Formula & Space group & System & Functional & Remark & Result \\
\hline
InGaAl8As4P6 & Pm & - & HSE & - & minimum distance from Al to its nearest neighbors 2.352 Å; distance from aluminum to the furthest atom in its first coordination sphere 2.466 Å \\
AlAu3O6 & C2/m & - & HSE & - & minimum distance from Al to its nearest neighbors 1.888 Å; distance from aluminum to the furthest atom in its first coordination sphere 1.958 Å \\
TaNb2Ni2Al7 & Cm & - & r²SCAN & - & minimum distance from Al to its nearest neighbors 2.594 Å; distance from aluminum to the furthest atom in its first coordination sphere 3.018 Å \\
IrRh5Al8 & P2/m & - & r²SCAN & - & minimum distance from Al to its nearest neighbors 2.490 Å; distance from aluminum to the furthest atom in its first coordination sphere 3.110 Å \\
Cd$_{2}$Al$_{2}$SiGeO$_{8}$F$_{2}$ & C2, No. 5 & - & HSE & - & minimum distance from Al to its nearest neighbors 1.835 Å; distance from aluminum to the furthest atom in its first coordination sphere 1.911 Å \\
ordered In$_{0.5}$Ga$_{0.25}$Al$_{0.25}$Sb$_{0.5}$As$_{0.5}$ & Cm & - & r²SCAN & - & minimum distance from Al to its nearest neighbors 2.454 Å; distance from aluminum to the furthest atom in its first coordination sphere 2.742 Å \\
ordered In$_{0.6}$Al$_{0.4}$P & C2/m & - & r²SCAN & - & minimum distance from Al to its nearest neighbors 2.524 Å; distance from aluminum to the furthest atom in its first coordination sphere 2.627 Å \\
ordered In$_{0.3}$Ga$_{0.1}$Al$_{0.6}$As$_{0.6}$Sb$_{0.4}$ & C2 & - & HSE & - & minimum distance from Al to its nearest neighbors 2.497 Å; distance from aluminum to the furthest atom in its first coordination sphere 2.649 Å \\
Ba3Al2In4 & C2/m & - & r²SCAN & - & minimum distance from Al to its nearest neighbors 2.808 Å; distance from aluminum to the furthest atom in its first coordination sphere 3.103 Å \\
Al$_2$Na$_2$As$_3$ & P2$_1$/c & - & HSE & - & minimum distance from Al to its nearest neighbors 2.447 Å; distance from aluminum to the furthest atom in its first coordination sphere 2.573 Å \\
CoNiCu4Al4 & Cm & - & r²SCAN & - & minimum distance from Al to its nearest neighbors 2.296 Å; distance from aluminum to the furthest atom in its first coordination sphere 3.030 Å \\
kyanite (Al2SiO5) & P-1 & +2% biaxial strain in the (001) plane & r²SCAN & doubtful: a label or description may not fit the structure that was computed & minimum distance from Al to its nearest neighbors 1.806 Å; distance from aluminum to the furthest atom in its first coordination sphere 2.016 Å; relative change in the (001) interplanar spacing -1.118 % \\